Computed values

| crystal | space group | case | theory | remark | result |
|---|---|---|---|---|---|
| InSn3Se4 | #123 | (110) slab, slab thickness = 14.8 Å | HSE06 | doubtful: it includes the strain energy of another functional's geometry | surface formation energy 0.17 J/m^2 |
| Nb4CoP | #124 | Te_P center, 1 of 4 replaced | r²SCAN | - | substitution energy 3.18 eV |
| ZrPd5In4 | #123 | (101) slab, slab thickness = 9.8 Å | r²SCAN | - | mean density of states in a window of roughly ±0.2 eV centred on E_F 0.497 states/eV per atom |
| Zr2AuGe2 | #127 | - | r²SCAN+SOC | - | mean density of states in a window of roughly ±0.2 eV centred on E_F 0.363 states/eV per atom |
| Pt2Au | I4/mmm | (110) surface, 4.0 Å film | r²SCAN | - | surface formation energy 1.79 J/m^2 |
| Ca3Zn2Ge4 | C2/m | (010) surface, 8.4 Å film | vdW-DF3-opt1 | doubtful: it includes the strain energy of another functional's geometry | surface formation energy 0.96 J/m^2 |
| Ni5CuAl4 | #123 | - | HSEsol | doubtful | mean density of states in a window of roughly ±0.2 eV centred on E_F 0.312 states/eV per atom |
| L12 TiCo3 | #221 | (311) slab, slab thickness = 4.3 Å | PET-OMat-S (machine-learned potential) | - | surface formation energy 2.52 J/m^2 |